DFT results

When hR24-WB3 (R-3m) (temperature: 600, bands: hse06) is calculated with Boltzmann transport with scattering in proportion to the density of states (r2SCAN's bands fitted to HSE06's, with spin-orbit coupling), the thermopower of the undoped material at 600 K with DOS-proportional scattering is 12 uV/K.
We ran r2SCANh on dreyerite (bismuth vanadate) and found that its formation energy from the elements is -2.10 eV atom⁻¹.
When BeZnSnGeAs4 (I-4, tetragonal) is calculated with DFT-r2SCAN, the formation energy from the elements is -0.24 eV atom⁻¹.
When BaY3Te4 (R-3m, rhombohedral) is calculated with DFT-r2SCAN, the intermediate principal plasma energy normalized to the largest is 0.86, the flat-surface absorptance averaged over the solar spectrum is 60 %, the daylight transmittance at a film thickness of 200 nm is 5 %, the negative of the ratio of the real to the imaginary part of the permittivity at 555 nm is 0.00, the reflectivity at 555 nm is 10 % and the reflectance difference between polarizations at 555 nm is 2 points.
We ran DFT-r2SCAN on Sc2Fe3Co (P4_332, cubic) and found that its r2SCAN full-QHA average linear CTE at room temperature is 9.7 ppm/K, its percentage of the positive CTE contribution offset by negative-Grüneisen modes at room temperature (r2SCAN) is 0.00 % and its high-temperature αV·BT (r2SCAN estimate) is 3.80 MPa/K.
We ran DFT-r2SCAN on Tb2ReC2 (Pnma, orthorhombic) and found that its ħω_p (r²SCAN) is 2.51 eV, its r2SCAN square-wire resistivity ρ (w = 8 nm, T = 300 K) is 64.6 uOhm cm, its ρph(77 K) from Ziman's formula with r2SCAN is 8.47 uOhm cm, its r2SCAN Drude scattering time τ at room temperature is 14.2 fs, its phonon-limited temperature coefficient of resistivity α (300 K) is 0.396 % per K and its resistivity anisotropy ρ_max/ρ_min (r2SCAN) is 1.93.
When the (031) face of FeNi2 (Immm, orthorhombic) is calculated with DFT-r2SCAN, the surface energy γ is 2.21 J m⁻².
We ran Boltzmann equation in r2SCAN+rVV10 on chalcopyrite ZnGeSb2 (I-42d, tetragonal) and found that its proportion of κL due to wave-like phonon tunnelling at room temperature (Boltzmann equation, r2SCAN) is 0.84 %, its κph anisotropy ratio (max/min, 300 K, r2SCAN-BTE) is 1.04, its smallest eigenvalue of the κL tensor at room temperature (r2SCAN-BTE) is 16.29 W/(m K), its r2SCAN BTE mode-averaged phonon linewidth normalized by frequency at room temperature is 0.63 % and its average κ_lat (r2SCAN+vdW, 300 K) is 16.71 W/(m K).
We ran DFT-r2SCAN on Sr4HgCdSn2 (R-3m, rhombohedral) (remark: without spin-orbit coupling) and found that its calculated energy band gap is 0.18 eV.
When Ba2PtIrO6 (C2/m, monoclinic) is calculated with DFT-r2SCAN, the volume is 15.4 Å³ per atom.
We ran a fit to the RPA's screening (on r2SCAN's bands) on strontium amide (P2_1/c, monoclinic) and found that its range-separation parameter μ is 1.28 Å⁻¹.
We ran AMSET (on HSE06's bands) on Te3Se (C2, monoclinic) and found that its electron drift mobility in the photodiode is 891.3 cm² V⁻¹ s⁻¹ and its photodiode hole mobility μh is 453.2 cm² V⁻¹ s⁻¹.